Computed values

A neutral In vacancy (next to 1 As and 3 P) in In4P3As (Pmm2) (32-atom cell) was studied in DFT-r2SCAN, where its computed widest gap near the Fermi level equals 0.792 eV and its computed gap between filled and empty levels equals 0.000 eV.
Within PBEsol+DMFT, triclinic ZnIn$_2$VO$_6$ (P1, #1) is found to have a largest lasting moment of a d shell in the paramagnet of 0.995 μB and a largest instantaneous moment of a d shell of 1.542 μB.
Neutral Se$_{\mathrm{Tl}}$ in rhombohedral LaTlSe$_2$ (R-3m, #166) (28-atom cell, from the pure elements) was studied in DFT-r2SCAN, where its formation energy equals 3.30 eV.
Within DFT-HSE06, a (11-20)-oriented rhombohedral Sr$_2$ScBiO$_6$ surface (R-3, #148) (5.8 Å film) is found to have a computed band gap of 3.00 eV.
Within PET-MAD-S 1.6 (machine-learned potential), hexagonal Zr$_2$BTe (P6$_3$/mmc, #194) is found to have a bulk modulus of 114 GPa.
Within DFT-PBEsol, neutral Mg$_{\mathrm{In}}$ in hexagonal Mg$_3$Pt$_3$In$_2$ (P6$_3$/mcm, #193) (32-atom cell) is found to have a density of states within about 0.4 eV of the Fermi level of 0.371 states/eV per atom.
a (010)-oriented monoclinic ordered Ta$_{0.5}$Nb$_{0.5}$Co surface (P2$_1$/m, #11) (5.9 Å film) was studied in vdW-DF2 (remark: doubtful: it includes the strain energy of another functional's geometry), where its surface energy equals 2.28 J/m².
orthorhombic Zn$_3$Cd$_5$SeTe$_7$ (Pmm2, #25) was studied in DFT (LDA), where its hole mass (harmonic mean over directions) equals 0.132 m_e.
rhombohedral La$_2$Y$_3$ (R-3m, #166) was studied in DFT-HSE06, where its computed band gap equals 0.00 eV.
Within AM05, neutral Fe$_{\mathrm{Al}}$ in hexagonal Zr$_6$FeAl$_2$ (P-62m, #189) (27-atom cell, from the pure elements) (remark: doubtful: it includes the strain energy of another functional's geometry) is found to have a formation energy of 1.30 eV.
a (010)-oriented monoclinic Ga$_3$Al$_2$P$_4$Sb surface (Cm, #8) (5.9 Å film) was studied in DFT-r2SCAN, where its ionization potential equals 5.56 eV.
Rb$_{\mathrm{Ba}}$ in tetragonal BaTeSe$_2$ (P4mm, #99) (1 in 8) was studied in DFT-HSE06, where its density of states within about 0.4 eV of the Fermi level equals 0.197 states/eV per atom.